First-principles data

CsCl-type TiRu, +3% uniaxial strain along [001] / PBE / lowest optical phonon at the zone centre (negative if imaginary) 208.0 cm⁻¹